DFT results

MgVO3 in R3c was studied in r2SCAN meta-GGA, where its total magnetic moment per atom equals 0.2 μ_B/atom. Within r2SCAN meta-GGA, LiTlWO₄ in F-43m is found to have a total magnetic moment per atom of 0.0 μ_B/atom.